Formula & System & Theory & Remark & Result \\
\hline
Cl-terminated Si(100)-(2×1) (one Cl per dimer atom) & surface Cl atom (bonded to Al of the adsorbate; 2.5 Å above the adsorbate-free surface's top heavy atom) beside reacted AlMe2Cl (split into CH3AlCl2 (with Cl from the slab, with no bond to the surface) and CH3 (on Si)), θ = 0.85 nm⁻² & PBEsol ΔSCF on r2SCAN+rVV10 geometries & its lab check passed, but had no case like this; other products may be lower & core-level Cl 2p3/2 binding energy (from the vacuum level of the adsorbate-free surface, calibrated to one measured line) 204.56 eV \\
α-cristobalite SiO2(101) with 4.9 single silanols per nm² & Cl atom (in Cl3H2HfO3Si; bonded to Si; one of 3 alike) of the adsorbed product of the step Hf-O-H* + SiCl4 → Hf-O-SiCl3* + HCl (earlier: HfCl4 binds at O-H and loses Cl as HCl, then H2O replaces the grafted group's Cl with OH, releasing HCl (three times)), coverage 0.61 per nm² & HSE06 ΔSCF on r2SCAN+rVV10 geometries & its lab check passed, but had no case like this; the product may have lower forms & core-level Cl 2p3/2 binding energy (from the vacuum level of the adsorbate-free surface, calibrated to one measured line) 205.67 eV \\
bare α-Al2O3(0001) & Cl atom (bonded to Al of the surface) of reacted HCl (split into Cl (on Al) and H (on O)), coverage 0.73 per nm² & HSE06 ΔSCF on r2SCAN+rVV10 geometries & its lab check passed, but had no case like this; other products may be lower & core-level Cl 2p3/2 binding energy (from the vacuum level of the adsorbate-free surface, calibrated to one measured line) 203.62 eV \\
gaseous dichlorobis(cyclopentadienyl)hafnium (HfCp2Cl2) & Cl atom (bonded to Hf; one of 2 alike), one molecule in free space & PBEsol ΔSCF on r2SCAN+rVV10 geometries & its lab check passed, but lacked some of these elements & core-level Cl 2p3/2 binding energy (from the vacuum level, calibrated to one measured line) 204.28 eV; core-level Cl 2p3/2 binding-energy shift (relative to Cl bonded to H in gaseous HCl) -3.11 eV \\
pristine monoclinic ZrO2(-111) & Cl atom (bonded to 2 Zr of the surface) of reacted Cl2 (split into Cl (on O) and Cl (on Zr)), θ = 0.75 nm⁻² & PBEsol ΔSCF on r2SCAN+rVV10 geometries & its lab check passed, but had no case like this; other products may be lower & core-level Cl 2p3/2 binding energy (from the vacuum level of the adsorbate-free surface, calibrated to one measured line) 203.31 eV \\
pristine ruthenium (0001) substrate & Cl atom (in Cl3Hf; bonded to Hf, and to Ru of the surface; one of 2 alike) of the adsorbed product of the step HfCl4 → HfCl3* + Cl*, θ = 0.99 nm⁻² & PBEsol ΔSCF on r2SCAN+rVV10 geometries & its lab check passed, but had no case like this; the product may have lower forms & core-level Cl 2p3/2 binding energy (from the Fermi level, calibrated to one measured line) 199.14 eV \\
bare RuAl (110) substrate & Cl atom (bonded to Al and 2 Ru of the surface) of reacted MoOCl4 (split into Cl3MoO (on Al and Ru) and Cl (on Al and Ru)), θ = 1.00 nm⁻² & PBEsol ΔSCF on r2SCAN+rVV10 geometries & its lab check passed, but had no case like this; other products may be lower & core-level Cl 2p3/2 binding energy (from the Fermi level, calibrated to one measured line) 198.82 eV \\
Ir(111) slab with a p(2×2) array of O adatoms in threefold fcc positions (¼ monolayer) & Cl atom (bonded to Ir of the surface) of reacted TaCl5 (split into Cl4Ta (on Ir and O) and Cl (on Ir)), θ = 0.98 nm⁻² & r2SCAN ΔSCF on r2SCAN+rVV10 geometries & its lab check passed, but had no case like this; other products may be lower & core-level Cl 2p3/2 binding energy (from the Fermi level, calibrated to one measured line) 196.77 eV \\
bare monoclinic HfO2(-111) & Cl atom (in Cl4Si2; bonded to Si, and to Hf of the surface; one of 2 alike) of reacted Si2Cl6 (split into Cl4Si2 (on Hf and O) and 2 × Cl (on Hf)), coverage 0.76 per nm² & PBEsol ΔSCF on r2SCAN+rVV10 geometries & its lab check passed, but had no case like this; other products may be lower & core-level Cl 2p3/2 binding energy (from the vacuum level of the adsorbate-free surface, calibrated to one measured line) 205.71 eV \\
pristine molybdenum (110) substrate & Cl atom (bonded to 3 Mo of the surface) of reacted ClF3 (split into Cl (on Mo) and 3 × F (on Mo)), θ = 0.89 nm⁻² & r2SCAN ΔSCF on r2SCAN+rVV10 geometries & its lab check passed, but had no case like this; other products may be lower & core-level Cl 2p3/2 binding energy (from the Fermi level, calibrated to one measured line) 199.39 eV \\
bare Cu(111) & Cl atom (in Cl3MoO; bonded to Mo, and to 2 Cu of the surface) of the adsorbed product of the step MoOCl4 → MoOCl3* + Cl*, coverage 1.14 per nm² & r2SCAN ΔSCF on r2SCAN+rVV10 geometries & its lab check passed, but had no case like this; may be in another magnetic state; the product may have lower forms & core-level Cl 2p3/2 binding energy (from the Fermi level, calibrated to one measured line) 198.39 eV \\
clean NiSi(010) surface (indexed in Pnma with b as the shortest axis) & Cl atom (bonded to Si of the surface) of reacted SiCl4 (split into Cl3Si (on Ni and Si) and Cl (on Si)), θ = 0.89 nm⁻² & r2SCAN ΔSCF on r2SCAN+rVV10 geometries & its lab check passed, but had no case like this; the thin slab distorts; the surface is metastable, as it has a lower form; other products may be lower & core-level Cl 2p3/2 binding energy (from the Fermi level, calibrated to one measured line) 198.60 eV \\